First-principles data

When a statistically disordered mixed crystal of ZrHf (Hf content 75%) (space group P6_3/mmc) is calculated with DFT (r2SCAN), the mixing energy is 2.4 meV/atom, the interaction parameter is 0.013 eV per shared site, the density is 11.49 g/cm³ and the volume above Vegard's law is 0.0 %.

When a statistically disordered mixed crystal of GaN0.979Sb0.021 (space group P6_3mc) is calculated with DFT (r2SCAN), the mixing energy is 56.8 meV/atom, the interaction parameter is 5.564 eV per shared site, the density is 6.14 g/cm³ and the volume above Vegard's law is 0.0 %.